BaSr₂CaSb₂O(100) (I4mm) (7.4 Å thick film) was studied in DFT-LDA (remark: doubtful: it includes the strain energy of another functional's geometry), where its surface energy equals 0.9 J/m2.
The (100) surface of BaZrIr (P4/nmm) (9.3 Å film) was studied in DFT-LDA (remark: doubtful: it includes the strain energy of another functional's geometry), where its surface energy equals 1.1 J/m2.